* tetragonal Ag3MnS4 (I-42m): r2SCAN normalized volume derivative of the magnetic moment, (V/M)(dM/dV) 2.20, bulk modulus 60.6 GPa
* CrWO4 (Pc): r²SCAN+U opposite-spin valence band edge below the VBM 2.55 eV, spin splitting between the conduction band edges 0.71 eV